Calculated properties

| crystal | case | method | remark | result |
|---|---|---|---|---|
| OH-terminated amorphous HfO$_{2}$ (6.7 OH nm⁻²) | reaction O-[C3H9Si]* + GaCl3 → O-GaCl2* + [C3H9Si]Cl at a full inhibitor layer of (dimethylamino)trimethylsilane (bound by SiMe3(NMe2) + H* → SiC3H9* + C2H7N; 2.5 per nm²), 1.19 nm² periodic slab model | r²SCAN+rVV10 | one patch of a glass that a learned potential made | Bader charge on the reacting O atom in the transition state -1.33 e; Bader charge on the reacting Si atom in the transition state 2.88 e; Bader charge on the reacting Ga atom in the transition state 1.80 e; Bader charge on the reacting Cl atom in the transition state -0.73 e |
| bare TiN(100) | bis(ethylcyclopentadienyl)ruthenium adsorbed on a full inhibitor layer of imidazole (bound by imidazole → C3H3N2* + ½ H2; 3.9 per nm²), 1.78 nm² cell | optB88-vdW//r²SCAN+rVV10 | not checked against measurements | molecular ΔE$_{ads}$ (negative for binding) -1.13 eV |
| OH-terminated amorphous SiO$_{2}$ (4.1 OH nm⁻²) | reaction O-H* + Ru(acac)3 → O-Ru(acac)2* + Hacac (Ru(acac)3 = tris(acetylacetonato)ruthenium) at a full inhibitor layer of acetic acid (bound by AcOH + OH* → C2H3O2* + H2O; 3.4 per nm²), less one molecule per cell,, 1.45 nm² supercell, gas pressure 10 Pa | transition-state theory on rev-vdW-DF2//r²SCAN+rVV10 | not checked against measurements; from a constrained structure, not a true saddle; one patch of a glass that a learned potential made; the slab has a lower form; the top may be a constrained point on the way into the layer; with estimated vibrations | log10 of the probability of reaction per gas-surface collision at 250 °C -16.6 |
| clean copper (111) surface | reaction [C7H8N]* + Ru(EtCp)2 → EtCp* + [C7H8N]Ru(EtCp) (Ru(EtCp)2 = bis(ethylcyclopentadienyl)ruthenium) at a full inhibitor layer of p-toluidine (bound by toluidine → C7H8N* + ½ H2; 4.0 per nm²), 1.48 nm² supercell, gas pressure 10 Pa | transition-state theory on optB88-vdW//r²SCAN+rVV10 | not checked against measurements; a higher saddle may lie on the way; a surface atom is drawn up, over an unknown barrier; an inhibitor lifts off the surface, over an unknown barrier; from a constrained structure, not a true saddle; the products lie above the transition state; with estimated vibrations | log10 of the net rate per site in s⁻¹ at 150 °C, ignoring competing reactions -44.8; log10 of the net rate per site in s⁻¹ at 250 °C, ignoring competing reactions -35.6; log10 of the net rate per site in s⁻¹ at 350 °C, ignoring competing reactions -29.4 |
| clean tungsten (110) surface | reaction C7H18NSi* → CH2* + C6H16NSi* at a full inhibitor layer of (diethylamino)trimethylsilane (bound by SiMe3(NEt2) → SiC7H18N* + ½ H2; 2.0 per nm²), 1.48 nm² periodic slab model | rev-vdW-DF2//r²SCAN+rVV10 | r2SCAN+rVV10 missed its lab check on layers' densities and losses; the products may lie far above their lowest places | reaction energy before product desorption -0.50 eV |
| clean ruthenium (0001) surface | Si(NCO)4 adsorbed on a full inhibitor layer of (dimethylamino)trimethylsilane (bound by SiMe3(NMe2) → SiC5H14N* + ½ H2; 1.9 per nm²), 1.57 nm² periodic slab model | r²SCAN+rVV10 | - | nearest-neighbor distance from the molecule's C to inhibitor H 2.69 Å; precursor Si height relative to the top of the undisturbed layer (highest heavy atom) 2.4 Å; adsorbate net charge from Bader analysis -0.04 e |